First-principles data

1. rhombohedral InAuS<sub>2</sub> [R-3m]: r2SCAN+rVV10 bulk modulus 72 GPa
2. orthorhombic Sn<sub>3</sub>SiO<sub>8</sub> [Cmmm]: HSE magnetic moment 0.00 μB per atom
3. monoclinic titanium pyroarsenate [C2/c]: r²SCAN magnetic moment 0.00 μB per atom
4. hexagonal NaSb<sub>3</sub>F<sub>10</sub> [P6<sub>3</sub>]: r²SCAN magnetic moment 0.00 μB per atom
5. rhombohedral La<sub>2</sub>H<sub>3</sub> [R-3m]: r2SCAN+rVV10 formation energy -0.54 eV per atom
6. kalsilite AlKSiO<sub>4</sub> [P31c]: HSE theoretical least direct gap 6.39 eV
7. tetragonal OsRuLu<sub>4</sub> [P4/mmm]: r²SCAN energy above competing phases 1 meV/atom, states at Fermi level 0.38 per eV per atom
8. hexagonal Pb<sub>2</sub>Hg<sub>2</sub>BaK [P-6m2]: GGA-PBE density 8.14 g/cm³, energy above competing phases 43 meV/atom, cohesive energy 1.84 eV/atom, states at Fermi level 0.50 per eV per atom
9. KSm(CO3)2 [R-3]: r²SCAN (remark: 4f moments left out) magnetic moment 0.00 μB per atom
10. monoclinic PbCs<sub>2</sub>B<sub>2</sub>O<sub>5</sub> [C2]: r2SCAN, of the electrons alone, at long wavelengths refractive index 1.709, birefringence 0.087
11. BaTa2O6 [P-31m]: r²SCAN density 7.02 g/cm³, energy above competing phases 17 meV/atom, cohesive energy 7.15 eV/atom; vs measured: BaTa2O6 (hexagonal, P6/mmm): density = 7.65 g/cm³ (experimental density)
12. tetragonal CuBaTe<sub>2</sub> [P4/nmm], wavelength: 633, thickness: 10: r²SCAN chroma C* 13, share of sunlight that a flat surface absorbs 53 %, transmittance of daylight through a film 10 nm thick 69 %, width of the hyperbolic range of photon energy 1.06 eV, contrast of the reflectance between polarisations at 633 nm 7 points
13. rock-salt ThN [Fm-3m]: derived from r2SCAN and from Eliashberg theory (on PBEsol's linear response) thermodynamic critical field at 0 K 12 mT
14. cubic SnTiBa<sub>2</sub>O<sub>6</sub> [Fm-3m]: r²SCAN static dielectric constant 29.8
15. tetragonal ZnBeLi<sub>2</sub>As<sub>2</sub> [P-4m2]: r²SCAN volume 16.0 Å³ per atom
16. trigonal ThLi<sub>2</sub>P<sub>2</sub> [P-3m1]: r2SCAN+rVV10 density 4.97 g/cm³, energy above competing phases -25 meV/atom, cohesive energy 4.55 eV/atom
17. tetragonal Pt<sub>2</sub>SrSi<sub>2</sub> [I4/mmm], wavelength: 800, thickness: 10: GGA-PBE least plasma energy over polarisations 4.98 eV, reflectance at 800 nm 71 %, plasmonic quality −ε1/ε2 at 800 nm 1.12, lightness L* 75, redness a* 8, yellowness b* 23
18. trigonal NbBi<sub>2</sub>KO<sub>6</sub> [P-3]: HSE magnetic moment 0.00 μB per atom
19. rhombohedral Be<sub>2</sub>Li<sub>3</sub>Si<sub>2</sub> [R-3m]: r²SCAN density 1.68 g/cm³, cohesive energy 3.20 eV/atom, states at Fermi level 0.202 per eV per atom
20. orthorhombic SnCo<sub>2</sub>YC [Cmcm]: r2SCAN, from the optical spectrum plasma energy of the free electrons 3.02 eV
21. tetragonal NiScC<sub>2</sub> [P4/nmm]: PBEsol, quasi-harmonic to first order mean linear thermal expansion at 300 K by PBEsol 9.0 10⁻⁶/K, mean linear thermal expansion from 300 to 1000 K by PBEsol 10.5 10⁻⁶/K, mean Grüneisen parameter at 300 K by PBEsol 1.68
22. cubic SnIn<sub>4</sub>Se<sub>4</sub> [Pa-3]: r2SCAN+rVV10 density 5.70 g/cm³, energy above competing phases -17 meV/atom, cohesive energy 3.36 eV/atom
23. rhombohedral AsPSe<sub>3</sub> [R3], gap: HSE06, wavelength: 589, thickness: 50: r2SCAN with independent particles and HSE06's gap, at long wavelengths long-wave refractive index by independent particles 3.80, long-wave birefringence by independent particles 0.402
24. cubic Ca<sub>6</sub>Sr<sub>2</sub>P [Fm-3m]: r²SCAN volume 41.9 Å³ per atom
25. ZrCuSiAs-type LaZnAsO [P4/nmm], temperature: 300: Boltzmann equation in PET-MAD (on a structure that the potential relaxed and DFT didn't) free path beyond which half of the heat is carried at 300 K by the Boltzmann equation in a learned potential 21.1 nm
26. cubic BiIrMg [F-43m]: r²SCAN bulk modulus 96 GPa
27. tetragonal ThAc<sub>3</sub> [P4/mmm]: PBEsol with the coupling to phonons Sommerfeld coefficient γ 40.68 mJ/(mol K²)
28. tetragonal Sn<sub>4</sub>AgPTe<sub>4</sub> [I4/m]: a learned potential, on a structure that the potential relaxed and DFT didn't volume by a learned potential, on a structure that it relaxed and DFT didn't 27.33 Å³ per atom, formation energy by a learned potential, on a structure that it relaxed and DFT didn't -0.150 eV per atom, energy above rivals by a learned potential, on a structure that it relaxed and DFT didn't 103 meV per atom
29. TlTeO2F [Cm]: DFT-LDA theoretical least direct gap 2.49 eV
30. Tl2HgS2 [P21/c]: r²SCAN density 7.51 g/cm³, energy above competing phases 13 meV/atom, cohesive energy 2.46 eV/atom
31. triclinic BeCa<sub>2</sub>Si<sub>3</sub>N<sub>6</sub> [P1]: r²SCAN magnetic moment 0.00 μB per atom
32. tetragonal Zn<sub>2</sub>CdNi<sub>3</sub> [P4/mmm], compare: mixture: PBE against the same mixture energy in PBE above the mixture of its competing phases 31 meV per atom